| formula | space group | method | remark | formation enthalpy [eV/atom] |
|---|---|---|---|---|
| BaSrAg6In | P3m1 | r2SCAN+SOC | - | -0.22 |
| NaIBr3 | P-1 | DFT-PBEsol | - | -0.84 |
| ScBi2Se4Cl | C2/m | DFT-r2SCAN | doubtful: it includes the strain energy of another functional's geometry | -1.02 |
| Hf3Zn2 | P4/mmm | DFT-PBEsol | - | -0.17 |
| ordered Mo0.25W0.75Pt2 | C2/m | DFT-r2SCAN | - | -0.35 |
| Fe2CoNi5 | Cmmm | DFT (LDA) | doubtful: it includes the strain energy of another functional's geometry | -0.03 |
| Ti3RhCo2Ir6 | P2/m | mBEEF | doubtful: it includes the strain energy of another functional's geometry | -0.66 |
| Cs2MnBr6 | Fm-3m | PET-OMat-S (machine-learned potential) | - | -1.36 |
| KAuS3 | C2/c | DFT-PBEsol | - | -0.45 |
| IrNiSi | P4/nmm | DFT-HSE06 | doubtful: it includes the strain energy of another functional's geometry | -0.56 |
| AgGeSiP3 | Cm | PET-MAD-S 1.6 (machine-learned potential) | - | -0.08 |
| Pb6SeS2Br6 | C2/m | r2SCAN+rVV10 | - | -1.01 |
| TiNb5Rh4Cu4Al2 | Fmm2 | mBEEF | doubtful: it includes the strain energy of another functional's geometry | -0.31 |
| WRhPt | Imm2 | r2SCAN+SOC | doubtful: it includes the strain energy of another functional's geometry | -0.29 |
| SnGePb3Si3 | Cm | WC | doubtful: it includes the strain energy of another functional's geometry | 0.32 |
| TiNbWAl | P4mm | DFT (LDA) | doubtful: it includes the strain energy of another functional's geometry | -0.23 |